Calculated properties

Crystal	Space group	Method	Resistivity times mean free path along worst axis [×10⁻¹⁶ Ω m²]
orthorhombic Ba₃Pd₂Cu	Pnma	r²SCAN	43.1
monoclinic Ta₂WSeS₅	Cm	r2SCAN+rVV10	796
monoclinic Y₄PdSeS₂	P2/m	r²SCAN	27.0
tetragonal Mn	I4/mmm	r²SCAN	7.73
trigonal Sc₄Rh₂Pd₃	P-3m1	r²SCAN	17.6
orthorhombic NdCoGe₂	Cmcm	r²SCAN	48.4
Sc4AgZn3	R-3m	r²SCAN	13.9
monoclinic AgP₂Se₆	C2/c	r2SCAN+rVV10	150
Mg2Ir3PtSn4	P-4m2	r²SCAN	30.3
Mg2ZnAl2	C2/c	r²SCAN	19.6
orthorhombic Sr₂Ni₂Rh	Immm	r²SCAN	104
VFePt	Cmcm	r²SCAN	68.9